| crystal | space group | system | functional | result |
|---|---|---|---|---|
| Sc3Pt2Ag3 | P-62m | (10-10) surface, 6.3 Å film | r²SCAN | surface formation energy 1.80 J/m² |
| intermetallic La₃Zn₂Sn₂ | Immm, orthorhombic | - | AM05 | electronic DOS in a window of about ±0.4 eV centered on the Fermi energy 0.875 states/eV per atom |
| HfGeSi₂O₈ | Cmm2, orthorhombic | - | HSE | calculated band gap 4.70 eV |
| (010)-oriented intermetallic CaMg₅Cu₂ surface | Immm, orthorhombic | 12.3 Å thick | GGA-PBEsol | surface formation energy 0.83 J/m² |